DFT results

At the r²SCAN ΔSCF on r²SCAN+rVV10 geometries level, a surface Zn atom (bonded to 3 O, and to F of the adsorbate; 1.4 Å below the adsorbate-free surface's top heavy atom) beside intact adsorbed MoF6 on hydroxylated wurtzite ZnO(0001), with 5.6 bridging OH per nm² (coverage 0.92 per nm²) (remark: its lab check passed, but had no case like this; the slab has an unscreened polarization field; partly dissociated, with a bond stretched by over 18%; a bond of the surface opens) shows a ΔBE_final(Zn 2p3/2) vs. substrate peak of 0.35 eV.